DFT results

According to PET-OMAD-S (machine-learned potential), ordered Ga0.5Al0.5P (No. 160) has a ΔE relative to P-4m2 of -0.62 meV per atom.
At the GFN1-xTB (tight binding) level, CuPt-ordered Ga0.5Al0.5As (No. 160) shows a ΔE relative to P-4m2 of 4.60 meV per atom.